With r²SCANh, of the electrons alone, at long wavelengths, we obtain for K2NiF4-type Ba2ZrO4 a linear birefringence of 0.029 and a refractive index of 1.994.
With r²SCANh, of the electrons alone, at long wavelengths, we obtain for pyrochlore-type La2Zr2O7 a linear birefringence of 0.000 and a refractive index of 2.061.